formula; symmetry; functional; result
CoPd4Zn5; P4/mmm; r²SCAN; cell volume per atom 13.5 Å3/atom
Bi12Ni4Ca; Im-3, no. 204; r²SCAN+rVV10; electronic density of states at the Fermi level N(EF) 0.51 per eV per atom
PuNp3O8; Pm-3m, no. 221; r²SCAN; formation energy from the elements -3.65 eV atom⁻¹
CrMgB4; P6/mmm, no. 191; r²SCAN; largest local spin moment inside an integration sphere 2.27 μB
TaBS; R-3m, no. 166; r²SCAN+rVV10; "interband contribution to ε2 at 3 eV 12; interband contribution to ε2 at 5 eV 11"
Hf3Sc; Pmm2, no. 25; r²SCAN; "density of states at the Fermi level with spin-orbit coupling 0.66 per eV per atom; atomisation energy per atom including spin-orbit effects 5.52 eV atom⁻¹"
Sn4RbS8; C2/m, no. 12; r²SCAN+rVV10; "ε1 at 633 nm 5.0; imaginary part of the dielectric constant at a wavelength of 633 nm 0.07"
Al2Ag2Y; P4/nmm, no. 129; r²SCAN; (ρλ)_max (worst transport axis) 14.0 ×10⁻¹⁶ Ω m²
C10H4N2S2; P-1, no. 2; r²SCAN+rVV10 shifted to the HSE06 gap; "refractive index extrapolated to infinite wavelength 2.11; electronic contribution to the dielectric constant 4.45; refractive index n (λ = 589 nm) 2.37; optical anisotropy Δn in the long-wavelength limit 1.074; birefringence at 589 nm 1.579; direct optical absorption onset E_onset at 1 μm⁻¹ 2.77 eV"
AlZnNiSc; F-43m, no. 216; r²SCAN; "interband contribution to ε2 at 3 eV 14; interband contribution to ε2 at 5 eV 11"
Ti3Zr5Pb8O24; Pm, no. 6; r²SCAN; r2SCAN band gap without spin-orbit coupling 2.95 eV
scheelite gadolinium vanadate; -; r²SCAN; "second-order elastic constant C11 243 GPa; second-order elastic constant C12 125 GPa; second-order elastic constant C13 104 GPa; second-order elastic constant C33 214 GPa; second-order elastic constant C44 59.4 GPa; second-order elastic constant C66 75.6 GPa"